{"formula": "the reaction SiFI3* → SiI3* + F* on Si-terminated C49-TiSi2(021) (axes a < c < b)", "xc": "rev-vdW-DF2", "remark": "not checked against measurements; the surface itself rearranges; an adsorbate has partly split", "energy change of the surface reaction, each species adsorbed on its own [eV]": -1.16}
{"formula": "SiH3N(CH3)2 adsorbed on Si-terminated PtSi(011) (axes b < a < c) precovered with 3.8 N(CH3)2 per nm²", "case": "supercell area of 1.58 nm²", "xc": "RPBE//rev-vdW-DF2", "remark": "the same calculation in rev-vdW-DF2 missed its lab check on clean surfaces", "adsorption energy E_ads (negative = bound) [eV]": 1.73, "adsorption energy penalty vs. the clean surface (positive = weaker binding) [eV]": 2.03}
{"formula": "aqueous conversion of [Ti(H2PO4)(H2O)5]²⁺ (octahedral, doublet, ligand bound by 1 phosphoryl O, protonated at phosphoryl O ×2) to [Ti(H2PO4)(H2O)6]²⁺ (pentagonal bipyramidal, doublet, ligand bound by 1 phosphoryl O, protonated at phosphoryl O ×2)", "case": "balanced by liquid water; ligand, in any protonation state: phosphate", "xc": "LC-ωPBE-D3(BJ)/SMD//B3LYP-D4 with no outer waters", "remark": "not checked against measurements", "ΔG° at 25 °C [kJ/mol]": 26.1}
{"formula": "silicon (100) (clean p(2×2) buckled-dimer starting surface, added fluorine coverage 16.9 nm⁻²)", "case": "one impact of a neutral 25 eV Ar atom, θ = 0°, impact point 0.1 Å from the uppermost Si atom, impact parameters 1.43 Å and 1.53 Å to two F atoms at +0.7 Å and +0.7 Å relative to the top, Ts = 0 K", "xc": "DFT-r2SCAN", "remark": "not checked against measurements; one trajectory, not a mean", "net energy change of the relaxed slab plus any departed species at rest, relative to the pristine slab and the free projectile [eV]": 4.37}
{"formula": "gaseous AlCl3", "case": "name: aluminium trichloride", "xc": "binary-encounter-Bethe (BEB) theory on G0W0 levels//ωB97X-D3(BJ)", "remark": "not checked against measurements", "electron-impact total ionization cross section (TICS) at 200 eV [Å²]": 8.95, "electron-impact total ionization cross section (TICS) at 500 eV [Å²]": 5.07, "electron-impact total ionization cross section (TICS) at 1000 eV [Å²]": 3.03}
{"formula": "Ge(100)-(2×1):H with one H bonded to each Ge of every dimer", "case": "band of the antisymmetric C-H stretch of CH3 bonded to Si (6 modes per cell) at the reacting site after the step Ge-H* + SiMe3(NMe2) → Ge-SiMe3* + HNMe2, 1.3 nm² surface cell", "xc": "DFT-PBEsol", "remark": "not checked against measurements; the product may have lower forms", "IR band intensity per simulation cell (electric field along the surface normal) [km/mol]": 6.8}
{"formula": "O vacancy near the interface of nitrided SiO2 on 4H-SiC(11-20)", "case": "d = 3.4 Å from interface 1 into a-SiO₂, local coordination 2 × Si", "xc": "DFT-HSE06", "remark": "one site in one model; one charge is only metastable; this method missed its lab check; includes rebonding", "vertical transition level for charge +1 to 0 above the VBM of 4H-SiC [eV]": 1.37, "reorganization energy in the final charge state, q = +1 → 0 [eV]": 2.28, "ΔQ = (Σ mi ΔR_i²)^½ between charge states +1 and 0 [amu^½ Å]": 3.9}
{"formula": "bare monoclinic HfO2(-111)", "case": "surface O atom (bonded to 2 Hf, and to Ti of the adsorbate; 0.2 Å above the adsorbate-free surface's top heavy atom) beside reacted TiI4 (split into I3Ti (on Hf and O) and I (on Hf)), coverage 0.76 per nm²", "xc": "PBEsol ΔSCF on r2SCAN+rVV10 geometries", "remark": "its lab check passed, but had no case like this; other products may be lower", "BE(O 1s) relative to E_vac of the surface prior to adsorption (single-line experimental calibration) [eV]": 536.25, "O 1s relative binding energy (substrate line set to zero) [eV]": 0.60}
{"formula": "hydroxylated monoclinic ZrO2(-111), with 4.5 bridging OH per nm²", "case": "C atom (bonded to 2 O, and to O and Zr of the surface) of intact adsorbed CO2, coverage 0.75 per nm²", "xc": "PBEsol ΔSCF on r2SCAN+rVV10 geometries", "remark": "not checked against measurements; a bond of the surface opens; less sure, as electrons probably drifted into a level that the hole pulls down", "C 1s BE shift from C with 2 bonded O neighbors in CO₂ vapor [eV]": -3.20}
{"formula": "a-InGaO (In:Ga = 3:1)", "case": "In atom (neighbours O at 2.11, 2.14, 2.15, 2.20, 2.24 and 2.30 Å; nearest metal Ga at 2.96 Å; 3.69 Å from the defect) at interstitial H (charge +1; as a hydroxyl; nearest metals In at 2.7 Å, In at 2.7 Å, In at 2.8 Å, In at 2.9 Å and In at 3.0 Å)", "xc": "r2SCAN ΔSCF", "remark": "not checked against measurements; a learned potential made the glass; includes a lasting rearrangement of the glass; without the cell's charged background, about 0.2 eV higher per unit of positive charge", "In 3d BE shift vs. mean In BE of the defect-free film [eV]": -0.20}
{"formula": "pristine molybdenum (110) substrate", "case": "C atom (bonded to H, 2 C and Mg, and to Mo of the surface; one of 2 alike) of intact adsorbed MgCp2, 0.89 nm⁻² coverage", "xc": "r2SCAN on r2SCAN+rVV10 geometries", "remark": "partly dissociated, with a bond stretched by over 18%", "ground-state QTAIM charge of C [e]": -0.41, "final-state Bader charge of C, including the core-hole charge [e]": -1.24, "core-hole-induced increase in the adsorbate's Bader electron count (overestimates CT)": 0.90}
{"formula": "gaseous WCl4", "case": "name: tungsten tetrachloride", "xc": "binary-encounter-Bethe (BEB) theory on G0W0 levels//ωB97X-D3(BJ)", "remark": "not checked against measurements", "maximum total electron-impact ionization cross section [Å²]": 18.6, "peak position of the electron-impact ionization cross section [eV]": 68}
{"formula": "clean α-Fe₂O₃(011̄2) surface", "case": "top Fe atom (originally bonded to 5 O) carrying 2 HCOO (the surface has 2 H on its O atoms), 1.35 nm² supercell", "xc": "r2SCAN+rVV10", "remark": "a state may be metastable", "Bader atomic charge of Fe [e]": 1.83, "total net charge on the ligands (Bader) [e]": -1.40, "outward movement of the Fe atom [Å]": 0.10, "length of the shortest bond between Fe and a surface atom [Å]": 1.87, "number of remaining Fe–surface bonds": 4}
{"formula": "Co substituting for Al at the Σ5 (310)[001] symmetric tilt grain boundary in CsCl-type RhAl", "case": "one solute atom per 0.84 nm²", "xc": "DFT-r2SCAN", "remark": "not checked against measurements", "Rice-Wang change in work of separation per solute atom, solute at its most stable site on either fracture surface (negative if embrittling) [eV]": 0.41, "work of separation with solute minus that without, per area (solute at the most stable site of either fracture surface) [J m⁻²]": 0.08, "E(solute at its most stable site on either fracture surface) − E(solute substituted in bulk RhAl) [eV]": 0.14}
{"formula": "GaN (gallium nitride)", "case": "substitutional Li on the Ga site neighboring substitutional B on the Ga site, overall spin moment 1 μB when the defect charge is +1, 0 μB when it is 0, metastable arrangement when it is 0", "xc": "HISS", "remark": "the same atoms are lower as another defect; from an extrapolated curve; such barriers missed their lab check, and real ones can be far lower", "hole capture barrier Eb (classical, CCD, initial charge state q = 0) [eV]": 0.12}
{"formula": "Mo₃Si (trimolybdenum silicide)", "sg": "Pm3̄n", "case": "vacancy-mediated migration of Co, substituting for Mo, as a complex with a vacant Mo site", "xc": "RPBE on r2SCAN geometries", "remark": "the same calculation in r2SCAN missed its lab check; an upper bound", "Q at fixed vacancy concentration [eV]": 1.72}
{"formula": "NH₂ adsorbed on Rh(111) precovered with 1.3 hfac per nm²", "case": "1.57 nm² cell, hfac: hexafluoroacetylacetonate", "xc": "r2SCAN+rVV10//rev-vdW-DF2", "remark": "the same calculation in rev-vdW-DF2 missed its lab check on clean surfaces; the slab's lower magnetic state isn't used; the clean surface's cell may differ in width", "adsorption energy penalty vs. the clean surface (positive = weaker binding) [eV]": -0.22}
{"formula": "individual carbon atom on otherwise adsorbate-free NiSi(010) (Pnma indexing, smallest lattice constant b)", "xc": "r2SCAN+rVV10", "remark": "this method missed its lab check on barriers; a lower route may have been missed; probably depends on the cell's size; the thin slab distorts; the surface is metastable, as it has a lower form", "ΔE_hop, easy direction [eV]": 1.327}
{"formula": "interstitial chlorine in amorphous indium gallium oxide (In:Ga = 1:1)", "case": "where at charge -1 it settles as chloride, Cl forming 2.43 Å and 2.95 Å bonds to In, Fermi level at the bottom of the conduction band, ½Cl₂ as the reference state", "xc": "HSE06 (relaxed in HSE06)", "remark": "a learned potential made the glass; not checked against measurements; one site in one model", "E_form, charge state -1 [eV]": -0.67}
{"formula": "ordered In₀.₂₅Al₀.₇₅As", "sg": "P4̄3m", "case": "substitutional Rh on the Al site, alloy with ordered site occupancies", "xc": "DFT-r2SCAN", "remark": "this charge state isn't settled", "nearest-neighbour distance dNN of Rh (neighbour: As), charge 0 [Å]": 2.41, "Rh off-site displacement, q = 0 [Å]": 0.12, "nearest-neighbour distance dNN of Rh (neighbour: As), charge -1 [Å]": 2.46, "Rh off-site displacement, q = -1 [Å]": 0.01}
{"formula": "α-Ga2O3 (R-3c) with W on 6.25% of the Ga sites (2.6×10²¹ cm⁻³)", "case": "periodic array of neutral dopants, at the undoped r2SCAN lattice, no spin-orbit coupling", "xc": "LAK on r2SCAN geometries", "remark": "not checked against measurements", "conduction-band velocity normalised to the undoped value, after correction for supercell folding, at the energy to which one electron per dopant would fill the band": 0.98, "conduction-band unfolding weight at the nominal Fermi energy for one electron per impurity [%]": 93, "W character of the CB (at EF for 1 e⁻ per dopant) [%]": 2.6, "projection of the pristine host conduction band onto the atom the dopant replaces, at the Fermi energy assuming one electron per dopant [%]": 3.3}
{"formula": "CuCl(110) surface", "case": "ligand transfer Cl* + HCOOH → HCOO* + HCl, which hands HCOO to a top Cu atom (originally bonded to 3 Cl), 1.60 nm² supercell", "xc": "transition-state theory on RPBE//r2SCAN+rVV10", "remark": "r2SCAN+rVV10 missed its lab check on barriers; a lower path may exist; the whole slab distorted, so it may not be the real surface", "log10 of the rate per vacant site in s⁻¹ for barrier crossing from the gas phase, 1 Torr and 150 °C": -15.0, "log10 of the rate per vacant site in s⁻¹ for barrier crossing from the gas phase, 1 Torr and 250 °C": -11.9, "log10 of the rate per vacant site in s⁻¹ for barrier crossing from the gas phase, 1 Torr and 350 °C": -9.8}
{"formula": "a-InGaO (In:Ga = 1:2)", "case": "Ga atom (neighbours O at 1.89, 1.90, 1.96 and 2.02 Å; H at 1.69 Å; nearest metal In at 3.09 Å; 1.69 Å from the defect) at interstitial H (charge -1; as H on metal; nearest metals Ga at 1.7 Å, In at 1.9 Å, Ga at 3.1 Å, Ga at 3.2 Å and In at 3.2 Å)", "xc": "LAK ΔSCF on r2SCAN geometries", "remark": "not checked against measurements; a learned potential made the glass; usually not the lowest form at this charge; includes a lasting rearrangement of the glass; without the cell's charged background, about 0.2 eV higher per unit of positive charge", "Ga 2p BE shift vs. mean Ga BE of the defect-free film [eV]": 0.14}
{"formula": "3C-SiC", "sg": "F-43m", "case": "Mn on Si's site, 3C polytype, charge +1, spin 1, about Td symmetry, nucleus: Si with 4 C at 1.88 to 1.89 Å, 5.34 Å from the atom with the most spin, mean of 12 alike", "xc": "r2SCAN on HSE06 geometries", "remark": "may be spin-contaminated", "∫(ρ↑ − ρ↓) dV over the atom's Voronoi cell [electrons]": 0.000}